Formula, Symmetry, Theory, Heat of formation [eV atom⁻¹]
La2Pd5, Cccm, DFT-r2SCAN, -0.76
TaICl3, Immm, r2SCAN+rVV10, -1.36
PtY3Zn2, P-3m1, DFT-r2SCAN, -0.70
MgMnNi4, F-43m, DFT-r2SCAN, -0.16
NiRhSi2, P4mm, DFT-r2SCAN, -0.57
CN2V6, P42/mnm, DFT-r2SCAN, -0.84
β-Cu2O7V2, C2/c, DFT-r2SCAN, -1.89
Nb3V3Sn2, R32, DFT-r2SCAN, -0.14
GeSeSn4Te4, R3m, r2SCAN+rVV10, -0.25
Cs3Ag2BiBr8, P-3m1, r2SCAN+rVV10, -1.21
Pd2RhZr3, Cmmm, DFT-r2SCAN, -0.66
P3ScSr3, P21/c, r2SCAN+rVV10, -1.38
La3In2Ga, P-3m1, DFT-r2SCAN, -0.62
Sr2UAmO6, P21/c, r2SCAN+U, -3.42
Sc3Zr3FeSb2, P-62m, DFT-r2SCAN, -0.54
Na2Cu3(SeO3)4·4H2O, P21/c, r2SCAN+U, -1.12